Computed values

Calculations on gaseous SbH2Ph (name: dihydrido(phenyl)antimony) with ωB97M-V//ωB97X-D3(BJ) (remark: not checked against measurements; the ion is at best metastable) yield an adiabatic electron affinity of -0.38 eV and an anion vertical detachment energy of 0.72 eV.

Calculations on the vacancy-Ge pair (V_C–Ge_Si) in 4H-carborundum (4H polytype, charge -1, spin 1/2, on the hexagonal site of C and the hexagonal site of Si, about C1 symmetry) with PBEsol on HSE06 geometries yield a net spin on all the C atoms of 0.33 electrons, a net spin on all the Ge atoms of 0.07 electrons and a net spin on all the Si atoms of 0.60 electrons.

Calculations on a Zn atom (neighbours O at 1.92, 1.99, 2.02 and 2.19 Å; nearest metal Zn at 2.88 Å; 1.98 Å from the defect) at an O vacancy (charge +1; the missing O was bonded to 2 In and 2 Zn; nearest metals Zn at 1.9 Å, Zn at 2.0 Å, In at 2.4 Å, In at 2.5 Å and Ga at 3.3 Å) in amorphous In-Ga-Zn oxide (In:Ga:Zn = 2:1:1) with LAK on r²SCAN geometries (remark: a learned potential made the glass; it may ionize in a larger cell; this form is never the stable one in HSE06) yield a net s spin on the atom (in its PAW sphere) of 0.014 electrons, a net p spin on the atom (in its PAW sphere) of 0.011 electrons and a net d spin on the atom (in its PAW sphere) of 0.007 electrons.

Calculations on vacancy-compensated Sr-doped Pca2₁ ZrO2, Sr on 9.38% of cation sites and vacancies on 4.69% of O sites (fully relaxed Zr29Sr3O61 supercell, one special quasi-random structure) with r²SCAN+rVV10 (remark: not checked against measurements) yield a Hill bulk modulus of 186 GPa and a Hill shear modulus of 77 GPa.